{"compound": "SiH4 adsorbed on Si-terminated NbSi2(10-12) precovered with 9.1 Cl per nm²", "system": "1.53 nm² cell", "method": "rev-vdW-DF2", "remark": "the surface itself rearranges; an adsorbed state may be short-lived; the layer has a lower arrangement that the search missed; the search may have missed a lower arrangement of the layer; may include a further rebuilding of the surface", "silicon–hydrogen bond length in the adsorbate [Å]": 1.49}